Compound, Space group, Case, Theory, Remark, Change in the rigid work of separation per Cu atom (from the pure crystal's) [eV], Peak traction (in rigid separation) [GPa], Relative change in the peak traction (from the pure crystal's) [%]
GaN, P63mc, "cleavage through a sheet of interstitial Cu in the (10-10) plane, wurtzite structure, 1.51 Cu per nm² or 1 per 4 primitive cells of the plane, neutral cell, cut between atomic planes 1.84 Å apart, with Ga and N outermost on both sides", r²SCAN, not checked against measurements, -3.63, 30.9, -17.3